DFT results

compound  symmetry  case  functional  remark  energy of substitution [eV]
ordered Mg₀.₄Cd₀.₄Zn₀.₂S  Cm  Ag atom occupying a Zn lattice site (AgZn), 1 in 5  PBEsol  -  2.38
L21 Co₂MnGa  -  Ti atom occupying a Co lattice site (TiCo), 1 in 16  MACE-MPA-0 (machine-learned potential)  -  0.15
stannite Cu₂HgSiTe₄  I4̄2m  Pb atom occupying a Si lattice site (PbSi), 1 in 4  vdW-DF3-opt2  doubtful: it includes the strain energy of another functional's geometry  0.25
Ti₃IrPdIn₃  P6̄  Mn atom occupying a Ti lattice site (MnTi), 1 in 9  PBEsol  -  1.35
Mg₂RhNiSb₂  C2/c  Bi atom occupying a Sb lattice site (BiSb), 1 in 8  PBEsol  -  0.60
Sn₅Ge₅Si₂  P3m1  Pb atom occupying a Ge lattice site (PbGe) (site 1 of 5), 1 in 15  PBEsol+D3(BJ)  doubtful: it includes the strain energy of another functional's geometry  0.82
LiCuAl₂Se₄  I4̄  Zn atom occupying a Li lattice site (ZnLi), 1 in 8  r2SCAN  doubtful  3.09
Si₄CGe₃  I4̄2m  B atom occupying a C lattice site (BC), 1 in 8  PET-MAD-S 1.6 (machine-learned potential)  -  -0.53